MoP (molybdenum monophosphide) (P6̄m2, no. 187), (112̄0) facet, d_slab = 9.6 Å; RPBE (remark: doubtful: it includes the strain energy of another functional's geometry); surface energy: 2.2 J/m2
ordered Ge₀.₇₅Si₀.₂₅O₂ (C2/m, no. 12), neutral V_Si center, periodic cell with 48 atoms; HSE; theoretical largest gap near E_F: 2.679 eV; theoretical ε(lowest unoccupied) − ε(highest occupied): 1.586 eV; total spin magnetic moment of the cell: 4 μ_B; maximum atom-resolved spin moment: 0.717 μ_B